Compound & Space group & Functional & Calculated band gap [eV] \\
\hline
Ca4Ta2O9 & P21/c & HSE & 5.59 \\